In5S5Br (Pmn21), at 300 K / r2SCAN / heat-carrier mean free path (median): 2.5 nm / median heat-carrier speed: 1.2 km s⁻¹ / median relaxation time τ of the heat carriers: 2.3 ps
AgCuCdSiTe4 (I-4), at 300 K / r2SCAN+rVV10 / heat-carrier mean free path (median): 74 nm / median heat-carrier speed: 1.7 km s⁻¹ / median relaxation time τ of the heat carriers: 42 ps
rhombohedral ZnF3 (R-3c), at 300 kelvin / r2SCAN / heat-carrier mean free path (median): 12 nm / median heat-carrier speed: 2.8 km s⁻¹ / median relaxation time τ of the heat carriers: 3.9 ps
MgGa2GeO6 (C2/c), at 300 K / r2SCAN / heat-carrier mean free path (median): 36 nm / median heat-carrier speed: 3.4 km s⁻¹ / median relaxation time τ of the heat carriers: 8.6 ps
N-phase sodium niobate, at 300 kelvin / r2SCAN / heat-carrier mean free path (median): 7.7 nm / median heat-carrier speed: 3.1 km s⁻¹ / median relaxation time τ of the heat carriers: 2.6 ps
zircon-type ZrSiO4, at 600 kelvin / r2SCAN / heat-carrier mean free path (median): 22 nm / median heat-carrier speed: 4.4 km s⁻¹ / median relaxation time τ of the heat carriers: 4.3 ps
triclinic Ba3Ge2B6O16 (P-1), at 300 kelvin / r2SCAN / heat-carrier mean free path (median): 8.6 nm / median heat-carrier speed: 2.4 km s⁻¹ / median relaxation time τ of the heat carriers: 4.1 ps
monoclinic AgSiF5 (C2/c), at 300 kelvin / r2SCAN / heat-carrier mean free path (median): 2.0 nm / median heat-carrier speed: 2.4 km s⁻¹ / median relaxation time τ of the heat carriers: 0.59 ps
monoclinic La2OSe2 (P2_1/c), at 600 kelvin / r2SCAN / heat-carrier mean free path (median): 15 nm / median heat-carrier speed: 2.1 km s⁻¹ / median relaxation time τ of the heat carriers: 6.4 ps
tetragonal Ag6SiO4(SeO4) (I4_1/amd), at 300 kelvin / r2SCAN / heat-carrier mean free path (median): 11 nm / median heat-carrier speed: 1.7 km s⁻¹ / median relaxation time τ of the heat carriers: 5.4 ps
rhombohedral magnesium zirconate (MgZrO3) (R3c), at 600 kelvin / r2SCAN / heat-carrier mean free path (median): 20 nm / median heat-carrier speed: 4.0 km s⁻¹ / median relaxation time τ of the heat carriers: 4.7 ps
trigonal YAgTe2 (P3m1), at 300 kelvin / r2SCAN+rVV10 / heat-carrier mean free path (median): 24 nm / median heat-carrier speed: 1.5 km s⁻¹ / median relaxation time τ of the heat carriers: 12 ps
β-Li2SO4 (P21/c), at 300 K / r2SCAN / heat-carrier mean free path (median): 36 nm / median heat-carrier speed: 2.9 km s⁻¹ / median relaxation time τ of the heat carriers: 11 ps
orthorhombic GdY7O12 (I2_12_12_1), at 600 kelvin / r2SCAN / heat-carrier mean free path (median): 61 nm / median heat-carrier speed: 3.3 km s⁻¹ / median relaxation time τ of the heat carriers: 15 ps
LaAuTe2 (Pbcm), at 300 K / r2SCAN+rVV10 / heat-carrier mean free path (median): 15 nm / median heat-carrier speed: 1.3 km s⁻¹ / median relaxation time τ of the heat carriers: 13 ps
monoclinic Ba2GaSnAs (P2_1/m), at 300 kelvin / r2SCAN+rVV10 / heat-carrier mean free path (median): 25 nm / median heat-carrier speed: 1.6 km s⁻¹ / median relaxation time τ of the heat carriers: 14 ps